monoclinic Mg₂TiO₄ (space group C2)
functional: r2SCAN shifted to the HSE06 gap
refractive index at long wavelengths: 1.93
electronic permittivity: 3.71
refractive index at 589 nm: 1.97
birefringence at long wavelengths: 0.038
birefringence at 589 nm: 0.043
Abbe number: 31
expt.: Mg2TiO4 (cubic, Fd-3m): refractive index = 1.959 (at 589 nm)

trigonal CsCaUBr₆ (space group P3̄1c)
functional: r2SCAN+U shifted to the HSE06 gap
refractive index at long wavelengths: 1.68
electronic permittivity: 2.81
refractive index at 589 nm: 1.71
birefringence at long wavelengths: 0.013
birefringence at 589 nm: 0.016
Abbe number: 23

MgSb2Se4 (space group C2/m)
functional: r2SCAN+rVV10 shifted to the HSE06 gap
refractive index at long wavelengths: 3.08
electronic permittivity: 9.46
refractive index at 589 nm: 3.68
birefringence at long wavelengths: 0.381
birefringence at 589 nm: 0.742
onset of direct absorption at 1 per μm: 1.70 eV

monoclinic Cs₂SrCd₂S₄ (space group C2/m)
functional: r2SCAN+rVV10 shifted to the HSE06 gap
refractive index at long wavelengths: 2.09
electronic permittivity: 4.37
refractive index at 589 nm: 2.18
birefringence at long wavelengths: 0.060
birefringence at 589 nm: 0.068
Abbe number: 15

rhombohedral YBrF₂ (space group R3̄m)
functional: r2SCAN+rVV10 shifted to the HSE06 gap
refractive index at long wavelengths: 1.81
electronic permittivity: 3.27
refractive index at 589 nm: 1.84
birefringence at long wavelengths: 0.008
birefringence at 589 nm: 0.009
Abbe number: 41

tetragonal Rb₂KAgF₆ (space group I4/m)
functional: r2SCAN shifted to the HSE06 gap
refractive index at long wavelengths: 1.57
electronic permittivity: 2.48
refractive index at 589 nm: 1.62
birefringence at long wavelengths: 0.008
birefringence at 589 nm: 0.013
Abbe number: 15

orthorhombic FrCeCdTe₃ (space group Cmcm)
functional: r2SCAN+rVV10 shifted to the HSE06 gap
refractive index at long wavelengths: 2.33
electronic permittivity: 5.45
refractive index at 589 nm: 2.47
birefringence at long wavelengths: 0.109
birefringence at 589 nm: 0.141
onset of direct absorption at 1 per μm: 3.33 eV

trigonal SiC (space group P3m1)
functional: r2SCAN shifted to the HSE06 gap
refractive index at long wavelengths: 2.50
electronic permittivity: 6.23
refractive index at 589 nm: 2.56
birefringence at long wavelengths: 0.032
birefringence at 589 nm: 0.038
Abbe number: 32
expt.: SiC (4H, P63mc): refractive index = 2.712; SiC (moissanite, P63mc): size of the birefringence = 0.043 (synthetic); SiC (phase not stated): electronic permittivity = 6.52 (300 K)

triclinic Sb₄O₇ (space group P1̄)
functional: r2SCAN shifted to the HSE06 gap
refractive index at long wavelengths: 2.16
electronic permittivity: 4.67
refractive index at 589 nm: 2.24
birefringence at long wavelengths: 0.082
birefringence at 589 nm: 0.094
Abbe number: 20

Na2ErScTe4 (space group P2/m)
functional: r2SCAN+rVV10 shifted to the HSE06 gap
refractive index at long wavelengths: 2.70
electronic permittivity: 7.30
refractive index at 589 nm: 3.18
birefringence at long wavelengths: 0.229
birefringence at 589 nm: 0.545
onset of direct absorption at 1 per μm: 2.24 eV

orthorhombic BaEuAl₄O₈ (space group Imm2)
functional: r2SCAN shifted to the HSE06 gap
refractive index at long wavelengths: 1.69
electronic permittivity: 2.85
refractive index at 589 nm: 1.72
birefringence at long wavelengths: 0.006
birefringence at 589 nm: 0.012
onset of direct absorption at 1 per μm: 2.51 eV

monoclinic SrFeF₅ (space group P2₁/c)
functional: r2SCAN+U shifted to the HSE06 gap
refractive index at long wavelengths: 1.54
electronic permittivity: 2.36
refractive index at 589 nm: 1.55
birefringence at long wavelengths: 0.029
birefringence at 589 nm: 0.031
Abbe number: 50